orthorhombic Al2InMg3Y6 (#71) by PET-OMat-S (machine-learned potential) → V/N 25.5 A^3/atom
tetragonal AuO2Rb5Te (#123) by SevenNet-l3i5 (machine-learned potential) → V/N 34.8 A^3/atom
tetragonal MgZnZr4 (#123) by HSE06 → V/N 22.0 A^3/atom
orthorhombic CuNiTaW (#47) by mBEEF → V/N 13.5 A^3/atom